RPBE run on BH3/Cu(111), clean surface, intact molecule, surface coverage 1.14 nm^-2 finished: shortest interfacial B-Cu bond, adsorbate B to substrate Cu = 2.17 angstrom